Calculated properties

(11-20) Pt4Cu3Al3 surface (space group P3m1), slab thickness = 8.3 Å / r2SCAN+SOC (remark: doubtful: it includes the strain energy of another functional's geometry) / E_surf: 1.48 J/m2
(010) InAl4As2Sb3 surface (space group Cm), slab thickness = 4.3 Å / DFT (r2SCAN) / E_surf: 0.51 J/m2
Sc5Si3 (space group I4/mcm), (101) surface, 7.1 Å film / DFT (PBEsol) / E_surf: 1.46 J/m2
La5PtZn4 (space group P4/mmm), (101) surface, 14.5 Å film / vdW-DF2 (remark: doubtful: it includes the strain energy of another functional's geometry) / E_surf: 0.91 J/m2